Relaxed structures from a DFT study of P substituting for Si at the coincidence interface of C54 TiSi2(001) with Ta-terminated WC-type TaN(0001)

They can include metastable forms and reference structures, such as a clean host or a free molecule. Learned potentials proposed many of the starting structures, and made any amorphous part.

A periodic cell (N57PSi83Ta76Ti42), relaxed in r2SCAN with the first 59 atoms held:
259
Lattice="11.873 4.1324 0 2.3153 12.3972 0 0.4343 0.3208 24.1686" pbc="T T T"
Si 9.677 5.184 0.043
Si 1.862 6.778 0.019
Si 11.534 9.243 0.044
Si 6.886 9.517 0.03
Si 9.254 13.651 0
Si 4.654 2.365 0.056
Si 4.646 5.151 0.074
Si 6.914 6.719 0.055
Si 11.966 6.687 0.053
Ti 7.105 4.066 0.214
Ti 4.449 7.797 0.209
Si 2.211 9.549 0.192
Ti 6.93 12.13 0.25
Si 11.642 14.684 0.176
Ti 2.358 3.856 0.275
Ti 9.185 8.05 0.252
Ti 11.47 12.011 0.262
Ti 2.332 12.211 0.251
Si 2.337 1.17 0.476
Si 9.191 10.695 0.472
N 4.454 2.196 20.539
N 1.575 2.393 20.547
N 8.96 4.377 20.502
N 6.085 4.59 20.497
N 3.201 4.788 20.518
N 10.556 6.762 20.51
N 7.686 6.989 20.485
N 4.837 7.207 20.481
N 1.982 7.398 20.511
N 12.201 9.172 20.499
N 9.325 9.377 20.541
N 6.466 9.595 20.469
N 3.54 9.807 20.475
N 8.063 11.978 20.526
N 5.159 12.203 20.525
N 12.563 14.166 20.527
N 9.671 14.342 20.477
N 14.159 16.542 20.509
N 10.945 11.767 20.552
Ta 7.452 3.585 21.884
Ta 4.952 8.907 21.865
Ta 6.556 11.261 21.943
Ta 8.157 13.649 21.947
Ta 4.6 3.892 22.011
Ta 1.677 4.059 21.974
Ta 11.893 5.793 21.985
Ta 8.993 6.063 21.969
Ta 6.201 6.26 21.992
Ta 3.402 6.442 21.974
Ta 10.73 8.451 21.969
Ta 7.803 8.623 21.984
Ta 2.095 9.028 22.011
Ta 12.369 10.837 21.98
Ta 3.634 11.432 21.972
Ta 11.091 13.462 21.982
Ta 12.641 15.888 22.016
Ta 2.965 1.464 22.104
Ta 9.436 11.041 22.095
Si 5.025 10.939 24.163
Ti 3.359 5.926 2.22
Ti 8.181 5.936 2.215
Si 8.248 3.189 2.304
Si 5.749 4.528 2.29
Si 10.54 4.513 2.311
Si 0.973 4.558 2.295
Si 5.795 7.331 2.289
Si 10.565 7.306 2.266
Si 3.292 8.663 2.299
Ti 5.722 10.055 2.287
Si 12.857 11.481 2.323
Ti 8.13 14.205 2.312
Ti 1.026 1.829 2.396
Si 3.486 3.162 2.388
Si 8.054 8.703 2.366
Ti 10.51 10.036 2.393
Si 3.422 11.461 2.379
Si 8.098 11.478 2.424
Si 5.762 12.797 2.427
Si 10.432 12.803 2.404
Ti 12.866 14.198 2.371
Si 8.12 4.556 4.431
Ti 5.765 5.925 4.449
Ti 10.534 5.931 4.438
Si 3.421 7.297 4.432
Si 8.18 7.305 4.439
Si 5.701 8.644 4.437
Si 1.008 0.408 4.481
Ti 3.416 1.809 4.528
Si 1.069 3.225 4.503
Si 5.832 3.213 4.476
Si 3.357 4.557 4.461
Si 10.477 8.628 4.479
Ti 3.36 10.039 4.46
Ti 8.11 10.054 4.499
Ti 12.88 10.061 4.466
Si 5.754 11.424 4.47
Si 10.51 11.451 4.495
Si 8.074 12.838 4.51
Si 12.835 12.809 4.48
Ti 10.48 14.227 4.484
Si 12.881 15.591 4.479
Si 2.166 2.5 6.649
Si 6.93 2.492 6.639
Ti 4.582 3.864 6.628
Ti 9.35 3.87 6.608
Si 2.238 5.24 6.634
Si 7.001 5.228 6.6
Si 11.757 5.292 6.582
Si 4.521 6.587 6.603
Si 9.29 6.57 6.57
Ti 2.186 7.964 6.585
Ti 6.941 8.014 6.6
Ti 11.696 8 6.632
Si 4.581 9.359 6.554
Si 9.387 9.396 6.573
Si 2.153 10.735 6.575
Si 11.664 10.737 6.595
Si 6.888 10.781 6.574
Ti 4.561 12.14 6.575
Ti 9.302 12.149 6.611
Si 11.701 13.516 6.587
Si 6.973 13.544 6.652
Si 4.513 10.732 8.64
Si 2.304 1.097 8.711
Si 6.87 6.553 8.675
Ti 9.31 7.977 8.668
Si 2.236 9.376 8.675
P 6.967 9.404 8.674
Si 9.27 10.735 8.68
Ti 11.693 12.133 8.703
Si 11.675 14.848 8.747
Ti 14.036 16.283 8.677
Si 4.572 2.468 8.799
Si 9.39 5.229 8.793
Si 4.613 5.27 8.774
Si 2.123 6.605 8.765
Si 11.671 6.62 8.79
Ti 4.594 8.013 8.766
Si 11.685 9.42 8.766
Ti 6.947 12.093 8.78
Si 9.383 13.525 8.775
Ti 2.182 3.866 8.864
Ti 7 3.864 8.85
Si 8.038 8.605 10.605
Si 3.457 11.501 10.61
Ti 1.172 1.783 10.811
Ti 8.002 5.99 10.804
Ti 10.286 9.949 10.82
Ti 5.772 10.047 10.777
Ti 13.022 14.272 10.809
Ti 3.271 5.723 10.859
Si 12.913 11.614 10.886
Si 10.463 12.624 10.892
Ti 8.245 14.399 10.865
Si 3.459 3.077 11.005
Si 8.493 3.111 11.024
Si 5.735 4.648 11.014
Si 10.781 4.616 11.02
Si 10.369 7.168 11.018
Si 5.766 12.678 11.021
Si 5.684 7.433 11.051
Si 3.413 8.568 11.053
Si 12.554 8.838 11.06
Si 8.085 11.614 11.098
Ta 7.817 8.652 13.147
Ta 3.669 11.467 13.14
Ta 2.985 1.499 13.238
Ta 12.354 10.763 13.232
Ta 11.027 13.494 13.223
Ta 7.379 3.668 13.268
Ta 4.585 3.866 13.25
Ta 1.783 4.044 13.274
Ta 11.935 5.799 13.274
Ta 9.113 6.059 13.263
Ta 6.188 6.229 13.252
Ta 10.75 8.443 13.26
Ta 4.941 8.871 13.287
Ta 2.022 9.038 13.259
Ta 9.476 11.069 13.268
Ta 6.538 11.256 13.296
Ta 12.594 15.796 13.252
Ta 3.336 6.511 13.371
Ta 8.15 13.587 13.36
N 4.468 2.195 14.75
N 1.586 2.395 14.733
N 8.942 4.37 14.724
N 6.068 4.593 14.75
N 10.585 6.779 14.743
N 7.711 6.985 14.692
N 12.238 9.134 14.734
N 9.329 9.375 14.691
N 6.447 9.588 14.712
N 3.545 9.813 14.709
N 10.95 11.771 14.716
N 5.155 12.203 14.707
N 12.547 14.148 14.725
N 9.66 14.378 14.736
N 14.148 16.531 14.695
N 3.219 4.812 14.761
N 4.85 7.203 14.76
N 1.924 7.412 14.76
N 8.056 11.95 14.767
Ta 7.829 8.648 16.142
Ta 3.665 11.474 16.143
Ta 2.966 1.463 16.174
Ta 7.467 3.643 16.166
Ta 4.583 3.857 16.183
Ta 1.71 4.07 16.18
Ta 11.96 5.815 16.167
Ta 9.083 6.04 16.16
Ta 6.21 6.261 16.168
Ta 3.326 6.472 16.189
Ta 10.705 8.428 16.166
Ta 4.942 8.869 16.162
Ta 2.055 9.083 16.167
Ta 12.317 10.82 16.172
Ta 9.44 11.032 16.174
Ta 6.553 11.253 16.17
Ta 11.049 13.426 16.165
Ta 8.166 13.643 16.188
Ta 12.657 15.823 16.16
N 4.463 2.189 17.635
N 1.587 2.404 17.632
N 8.967 4.369 17.612
N 6.085 4.585 17.619
N 3.205 4.798 17.632
N 10.582 6.762 17.619
N 7.707 6.985 17.61
N 4.827 7.199 17.616
N 1.942 7.414 17.626
N 12.201 9.152 17.625
N 9.322 9.373 17.618
N 6.445 9.591 17.607
N 3.553 9.813 17.606
N 10.937 11.761 17.625
N 8.057 11.975 17.628
N 5.164 12.201 17.619
N 12.549 14.155 17.618
N 9.67 14.367 17.621
N 14.16 16.546 17.613
Ta 4.942 8.868 19.046
Ta 2.964 1.465 19.098
Ta 7.467 3.639 19.057
Ta 4.583 3.855 19.082
Ta 1.703 4.073 19.083
Ta 11.956 5.817 19.077
Ta 9.082 6.038 19.064
Ta 6.203 6.253 19.06
Ta 3.327 6.465 19.074
Ta 10.699 8.432 19.074
Ta 7.826 8.654 19.058
Ta 2.059 9.082 19.071
Ta 12.321 10.82 19.078
Ta 9.443 11.038 19.095
Ta 6.556 11.26 19.066
Ta 3.668 11.477 19.062
Ta 11.054 13.424 19.074
Ta 8.168 13.642 19.076
Ta 12.662 15.821 19.071

A periodic cell (N57PSi83Ta76Ti42), relaxed in r2SCAN with the first 59 atoms held:
259
Lattice="11.873 4.1324 0 2.3153 12.3972 0 0.4343 0.3208 24.1686" pbc="T T T"
Si 9.677 5.184 0.043
Si 1.862 6.778 0.019
Si 11.534 9.243 0.044
Si 6.886 9.517 0.03
Si 9.254 13.651 0
Si 4.654 2.365 0.056
Si 4.646 5.151 0.074
Si 6.914 6.719 0.055
Si 11.966 6.687 0.053
Ti 7.105 4.066 0.214
Ti 4.449 7.797 0.209
Si 2.211 9.549 0.192
Ti 6.93 12.13 0.25
Si 11.642 14.684 0.176
Ti 2.358 3.856 0.275
Ti 9.185 8.05 0.252
Ti 11.47 12.011 0.262
Ti 2.332 12.211 0.251
Si 2.337 1.17 0.476
Si 9.191 10.695 0.472
N 4.454 2.196 20.539
N 1.575 2.393 20.547
N 8.96 4.377 20.502
N 6.085 4.59 20.497
N 3.201 4.788 20.518
N 10.556 6.762 20.51
N 7.686 6.989 20.485
N 4.837 7.207 20.481
N 1.982 7.398 20.511
N 12.201 9.172 20.499
N 9.325 9.377 20.541
N 6.466 9.595 20.469
N 3.54 9.807 20.475
N 8.063 11.978 20.526
N 5.159 12.203 20.525
N 12.563 14.166 20.527
N 9.671 14.342 20.477
N 14.159 16.542 20.509
N 10.945 11.767 20.552
Ta 7.452 3.585 21.884
Ta 4.952 8.907 21.865
Ta 6.556 11.261 21.943
Ta 8.157 13.649 21.947
Ta 4.6 3.892 22.011
Ta 1.677 4.059 21.974
Ta 11.893 5.793 21.985
Ta 8.993 6.063 21.969
Ta 6.201 6.26 21.992
Ta 3.402 6.442 21.974
Ta 10.73 8.451 21.969
Ta 7.803 8.623 21.984
Ta 2.095 9.028 22.011
Ta 12.369 10.837 21.98
Ta 3.634 11.432 21.972
Ta 11.091 13.462 21.982
Ta 12.641 15.888 22.016
Ta 2.965 1.464 22.104
Ta 9.436 11.041 22.095
Si 5.025 10.939 24.163
Ti 3.357 5.923 2.219
Ti 8.178 5.931 2.208
Si 8.245 3.187 2.302
Si 5.744 4.524 2.287
Si 10.538 4.509 2.31
Si 0.971 4.554 2.295
Si 5.791 7.328 2.288
Si 10.562 7.304 2.268
Si 3.29 8.662 2.3
Ti 5.718 10.054 2.287
Si 12.854 11.474 2.322
Ti 8.126 14.202 2.311
Ti 1.023 1.825 2.398
Si 3.482 3.159 2.389
Si 8.049 8.702 2.359
Ti 10.507 10.032 2.392
Si 3.418 11.456 2.383
Si 8.095 11.475 2.422
Si 5.757 12.79 2.429
Si 10.428 12.799 2.401
Ti 12.862 14.193 2.371
Si 8.107 4.553 4.426
Ti 5.759 5.921 4.445
Ti 10.53 5.926 4.437
Si 3.412 7.293 4.433
Si 8.177 7.3 4.42
Si 5.692 8.645 4.43
Si 1.004 0.402 4.485
Ti 3.408 1.804 4.528
Si 1.061 3.221 4.507
Si 5.825 3.209 4.477
Si 3.348 4.554 4.461
Si 10.468 8.63 4.487
Ti 3.356 10.035 4.466
Ti 8.105 10.05 4.493
Ti 12.872 10.056 4.468
Si 5.756 11.415 4.482
Si 10.505 11.446 4.492
Si 8.069 12.835 4.508
Si 12.835 12.799 4.477
Ti 10.474 14.224 4.478
Si 12.879 15.583 4.478
Si 6.922 2.485 6.634
Ti 4.571 3.854 6.626
Ti 9.337 3.869 6.59
Si 2.226 5.234 6.636
Si 6.984 5.238 6.605
Si 11.751 5.286 6.585
Si 4.509 6.575 6.597
Si 9.278 6.571 6.562
Ti 2.179 7.964 6.591
Ti 6.932 7.976 6.553
Ti 11.685 7.996 6.636
Si 4.585 9.342 6.569
Si 9.339 9.38 6.586
Si 2.147 10.729 6.585
Si 11.652 10.733 6.597
Si 6.899 10.754 6.593
Ti 4.552 12.129 6.58
Ti 9.297 12.144 6.607
Si 6.96 13.527 6.646
Si 11.694 13.502 6.572
Si 2.158 2.491 6.653
Si 2.296 1.085 8.712
Si 9.411 5.269 8.741
Si 6.863 6.618 8.704
Ti 9.332 7.96 8.675
Si 2.223 9.382 8.702
Si 6.91 9.379 8.654
Si 4.563 10.701 8.651
Si 9.237 10.723 8.684
Ti 11.67 12.137 8.706
Si 11.67 14.834 8.682
Ti 14.014 16.279 8.684
Si 4.575 2.456 8.805
Ti 6.991 3.87 8.847
Si 4.601 5.266 8.763
Si 2.092 6.605 8.765
Si 11.663 6.609 8.802
Ti 4.526 7.978 8.77
Si 11.669 9.42 8.765
Ti 6.931 12.113 8.783
Si 9.365 13.501 8.759
Ti 2.173 3.862 8.866
Si 7.998 8.552 10.603
Si 3.442 11.462 10.606
Ti 1.187 1.78 10.819
Ti 8.028 5.868 10.817
Ti 10.261 9.914 10.823
Ti 5.748 10.04 10.824
Ti 12.91 14.312 10.806
Ti 3.246 5.725 10.856
Si 12.889 11.634 10.893
Si 10.442 12.56 10.923
Ti 8.3 14.418 10.867
Si 3.474 3.073 11.007
P 8.333 3.162 10.956
Si 10.814 4.635 11.038
Si 5.679 4.669 11.002
Si 10.334 7.171 11.032
Si 5.667 7.415 11.026
Si 5.746 12.663 11.041
Si 3.394 8.568 11.055
Si 12.538 8.83 11.064
Si 8.057 11.604 11.092
Ta 7.821 8.654 13.147
Ta 3.671 11.477 13.141
Ta 2.988 1.503 13.245
Ta 7.398 3.663 13.241
Ta 6.192 6.226 13.247
Ta 2.008 9.05 13.249
Ta 12.355 10.759 13.229
Ta 11.021 13.479 13.234
Ta 4.595 3.862 13.251
Ta 1.787 4.049 13.274
Ta 11.945 5.81 13.283
Ta 9.125 6.081 13.277
Ta 10.754 8.447 13.269
Ta 4.934 8.869 13.288
Ta 9.47 11.064 13.267
Ta 6.536 11.252 13.302
Ta 12.592 15.813 13.252
Ta 3.339 6.511 13.37
Ta 8.151 13.583 13.358
N 1.591 2.398 14.737
N 8.945 4.378 14.725
N 6.077 4.593 14.74
N 7.711 6.988 14.696
N 12.243 9.136 14.739
N 9.332 9.376 14.694
N 6.447 9.585 14.713
N 3.543 9.815 14.705
N 10.949 11.773 14.715
N 5.156 12.205 14.709
N 12.546 14.153 14.724
N 9.658 14.377 14.736
N 14.147 16.535 14.695
N 4.472 2.196 14.752
N 3.224 4.812 14.76
N 10.592 6.783 14.753
N 4.852 7.202 14.759
N 1.925 7.416 14.754
N 8.058 11.947 14.771
Ta 7.829 8.648 16.144
Ta 3.665 11.475 16.143
Ta 2.969 1.464 16.177
Ta 7.468 3.644 16.162
Ta 4.587 3.858 16.182
Ta 1.714 4.072 16.181
Ta 11.963 5.817 16.171
Ta 9.085 6.042 16.163
Ta 6.212 6.261 16.166
Ta 3.328 6.473 16.188
Ta 10.708 8.431 16.171
Ta 4.942 8.869 16.161
Ta 2.056 9.085 16.164
Ta 12.319 10.822 16.171
Ta 9.441 11.033 16.175
Ta 6.554 11.253 16.172
Ta 11.05 13.428 16.166
Ta 8.168 13.642 16.189
Ta 12.658 15.825 16.16
N 4.465 2.189 17.636
N 1.589 2.405 17.634
N 8.968 4.369 17.612
N 6.087 4.585 17.617
N 3.208 4.799 17.632
N 10.584 6.763 17.622
N 7.707 6.985 17.611
N 4.828 7.199 17.615
N 1.943 7.415 17.625
N 12.204 9.154 17.626
N 9.323 9.374 17.62
N 6.446 9.59 17.608
N 3.553 9.813 17.605
N 10.938 11.761 17.625
N 8.058 11.975 17.629
N 5.165 12.201 17.62
N 12.55 14.156 17.618
N 9.671 14.369 17.621
N 14.16 16.546 17.614
Ta 4.942 8.868 19.046
Ta 2.965 1.466 19.099
Ta 7.468 3.64 19.056
Ta 4.585 3.855 19.082
Ta 1.704 4.074 19.084
Ta 11.957 5.818 19.078
Ta 9.082 6.038 19.065
Ta 6.203 6.254 19.06
Ta 3.328 6.466 19.074
Ta 10.7 8.433 19.076
Ta 7.827 8.654 19.059
Ta 2.059 9.083 19.07
Ta 12.322 10.821 19.078
Ta 9.444 11.038 19.096
Ta 6.556 11.26 19.067
Ta 3.669 11.477 19.062
Ta 11.055 13.424 19.074
Ta 8.168 13.642 19.076
Ta 12.662 15.821 19.071

A slab (N57PSi83Ta76Ti42), relaxed in r2SCAN with the first 59 atoms held:
259
Lattice="11.873 4.1324 0 2.3153 12.3972 0 0 0 34.83" pbc="T T F"
N 11.844 4.145 13.745
N 8.96 4.377 13.738
N 6.085 4.59 13.733
N 10.556 6.762 13.746
N 7.686 6.989 13.722
N 4.837 7.207 13.717
N 1.982 7.398 13.747
N 12.201 9.172 13.735
N 6.466 9.595 13.705
N 3.54 9.807 13.711
N 9.671 14.342 13.713
N 4.454 2.196 13.775
N 1.575 2.393 13.783
N 3.201 4.788 13.755
N 9.325 9.377 13.777
N 10.945 11.767 13.788
N 8.063 11.978 13.762
N 5.159 12.203 13.761
N 12.563 14.166 13.763
Ta 7.452 3.585 15.12
Ta 4.952 8.907 15.101
Ta 4.6 3.892 15.247
Ta 1.677 4.059 15.21
Ta 11.893 5.793 15.221
Ta 8.993 6.063 15.205
Ta 6.201 6.26 15.228
Ta 3.402 6.442 15.21
Ta 10.73 8.451 15.205
Ta 7.803 8.623 15.22
Ta 2.095 9.028 15.248
Ta 12.369 10.837 15.216
Ta 6.556 11.261 15.179
Ta 3.634 11.432 15.209
Ta 11.091 13.462 15.218
Ta 8.157 13.649 15.183
Ta 2.965 1.464 15.34
Ta 9.436 11.041 15.331
Ta 12.641 15.888 15.252
Si 10.111 5.504 17.448
Si 2.297 7.098 17.423
Si 11.968 9.564 17.449
Si 7.32 9.838 17.435
Si 5.025 10.939 17.399
Si 9.688 13.972 17.405
Si 5.088 2.686 17.46
Si 5.08 5.472 17.479
Si 7.348 7.04 17.46
Si 12.4 7.008 17.458
Ti 7.539 4.386 17.619
Ti 4.884 8.118 17.614
Si 2.646 9.87 17.597
Si 12.076 15.005 17.581
Ti 2.792 4.176 17.679
Ti 9.619 8.371 17.657
Ti 11.904 12.332 17.666
Ti 2.766 12.532 17.655
Ti 7.364 12.45 17.655
Si 2.771 1.491 17.88
Si 9.625 11.016 17.877
P 7.719 6.987 4.669
Ta 2.973 1.47 6.508
Ta 7.471 3.645 6.504
Ta 4.568 3.859 6.514
Ta 1.687 4.069 6.513
Ta 11.978 5.802 6.516
Ta 9.121 6.01 6.48
Ta 6.167 6.236 6.475
Ta 3.301 6.455 6.512
Ta 10.697 8.429 6.508
Ta 7.825 8.69 6.479
Ta 4.94 8.862 6.501
Ta 2.068 9.069 6.501
Ta 12.301 10.816 6.506
Ta 9.434 11.067 6.517
Ta 6.563 11.276 6.513
Ta 3.692 11.461 6.509
Ta 11.055 13.444 6.504
Ta 8.171 13.671 6.511
Ta 12.69 15.81 6.514
N 7.704 6.979 7.936
N 4.468 2.196 7.988
N 1.59 2.406 7.99
N 11.857 4.145 7.986
N 8.975 4.358 7.983
N 6.081 4.578 7.981
N 3.196 4.798 7.986
N 10.593 6.76 7.986
N 4.811 7.195 7.978
N 1.935 7.409 7.98
N 12.187 9.149 7.979
N 9.326 9.383 7.986
N 6.436 9.599 7.981
N 3.566 9.799 7.972
N 10.935 11.77 7.984
N 8.056 11.992 7.987
N 5.177 12.201 7.986
N 12.555 14.151 7.981
N 9.671 14.384 7.976
Ta 2.971 1.469 9.414
Ta 7.469 3.645 9.396
Ta 4.584 3.86 9.408
Ta 1.702 4.075 9.41
Ta 11.964 5.816 9.411
Ta 9.084 6.035 9.389
Ta 6.203 6.253 9.384
Ta 3.319 6.467 9.403
Ta 10.697 8.428 9.404
Ta 7.821 8.648 9.388
Ta 4.941 8.862 9.391
Ta 2.059 9.077 9.401
Ta 12.312 10.821 9.406
Ta 9.436 11.042 9.412
Ta 6.556 11.26 9.406
Ta 3.676 11.472 9.404
Ta 11.052 13.432 9.405
Ta 8.168 13.652 9.407
Ta 12.668 15.821 9.406
N 7.703 6.98 10.844
N 4.823 7.194 10.844
N 6.443 9.591 10.846
N 3.556 9.806 10.85
N 4.465 2.192 10.869
N 1.589 2.408 10.871
N 11.848 4.15 10.863
N 8.969 4.369 10.851
N 6.084 4.585 10.851
N 3.202 4.798 10.862
N 10.58 6.761 10.858
N 1.942 7.412 10.858
N 12.197 9.153 10.863
N 9.321 9.376 10.86
N 10.935 11.763 10.865
N 8.057 11.982 10.864
N 5.171 12.204 10.865
N 12.552 14.154 10.86
N 9.669 14.371 10.855
Ta 2.965 1.468 12.336
Ta 7.467 3.64 12.291
Ta 4.583 3.856 12.314
Ta 1.703 4.075 12.318
Ta 11.956 5.819 12.316
Ta 9.081 6.037 12.299
Ta 6.201 6.253 12.291
Ta 3.327 6.464 12.304
Ta 10.698 8.433 12.312
Ta 7.825 8.653 12.296
Ta 4.942 8.865 12.281
Ta 2.059 9.081 12.308
Ta 12.32 10.821 12.314
Ta 9.442 11.04 12.332
Ta 6.558 11.26 12.304
Ta 3.67 11.476 12.305
Ta 11.054 13.425 12.312
Ta 8.168 13.644 12.308
Ta 12.662 15.821 12.312
Ti 3.792 6.251 19.618
Ti 8.613 6.257 19.616
Si 8.685 3.515 19.704
Si 6.184 4.848 19.686
Si 10.972 4.842 19.721
Si 1.405 4.877 19.69
Si 11 7.625 19.681
Si 6.229 7.658 19.693
Si 3.728 8.992 19.705
Ti 6.154 10.381 19.698
Si 13.293 11.805 19.721
Ti 8.564 14.519 19.715
Ti 1.461 2.145 19.802
Si 3.917 3.477 19.78
Si 8.489 9.028 19.773
Ti 10.944 10.356 19.799
Si 3.854 11.783 19.795
Si 8.532 11.793 19.832
Si 6.19 13.104 19.835
Si 10.864 13.121 19.804
Ti 13.299 14.52 19.775
Si 3.784 4.882 21.838
Si 8.549 4.882 21.829
Ti 6.2 6.247 21.838
Si 3.843 7.625 21.825
Si 8.614 7.626 21.837
Si 6.127 8.974 21.848
Si 1.452 0.727 21.901
Ti 3.857 2.127 21.92
Si 1.501 3.546 21.896
Si 6.275 3.53 21.861
Ti 1.431 6.253 21.856
Ti 10.97 6.251 21.87
Si 10.897 8.958 21.897
Ti 3.793 10.366 21.88
Ti 8.545 10.372 21.918
Si 6.206 11.742 21.909
Si 10.942 11.779 21.899
Si 8.521 13.146 21.916
Si 13.27 13.123 21.875
Ti 10.921 14.547 21.879
Si 13.323 15.909 21.884
Si 0.311 1.44 24.016
Si 2.604 2.81 24.015
Si 7.373 2.804 24.014
Ti 5.014 4.187 23.974
Ti 9.777 4.199 23.981
Si 2.663 5.579 23.994
Si 7.425 5.577 23.995
Si 4.97 6.933 23.963
Si 9.725 6.94 24.005
Ti 2.622 8.313 23.986
Ti 7.379 8.31 23.971
Ti 12.13 8.313 24.02
Si 5.028 9.697 23.989
Si 9.785 9.687 24.029
Si 12.092 11.048 23.986
Si 2.583 11.08 24.009
Ti 9.736 12.44 24.039
Ti 4.987 12.451 24.014
Si 7.388 13.832 24.026
Si 12.139 13.839 23.973
Si 7.334 11.039 24.051
Si 2.701 1.446 26.139
Si 5.031 2.812 26.121
Si 4.981 5.586 26.079
Si 9.787 5.562 26.11
Si 2.557 6.954 26.133
Ti 4.977 8.298 26.134
Si 2.659 9.709 26.119
Si 7.427 9.671 26.134
Si 12.121 9.728 26.133
Si 5.034 11.026 26.123
Ti 12.115 12.46 26.095
Si 9.805 13.847 26.147
Si 12.116 15.185 26.099
Ti 2.634 4.192 26.177
Ti 7.399 4.197 26.19
Si 7.338 6.97 26.15
Si 12.109 6.951 26.154
Ti 9.732 8.306 26.194
Si 9.678 11.024 26.209
Ti 2.642 12.449 26.2
Ti 7.385 12.479 26.189
Ti 1.456 2.098 28.237
Si 8.789 3.445 28.225
Si 4.018 3.464 28.245
Si 1.307 4.896 28.229
Si 10.839 4.949 28.228
Si 6.037 5.112 28.198
Ti 8.561 6.218 28.215
Ti 3.749 6.252 28.229
Si 3.694 8.976 28.238
Ti 6.321 10.375 28.233
Ti 8.613 14.569 28.231
Si 11.037 7.593 28.268
Si 6.363 7.726 28.268
Ti 10.95 10.401 28.294
Si 4.036 11.628 28.264
Si 8.671 11.776 28.343
Si 13.248 11.823 28.28
Si 10.931 13.1 28.276
Si 6.074 13.234 28.271
Ti 13.345 14.546 28.255
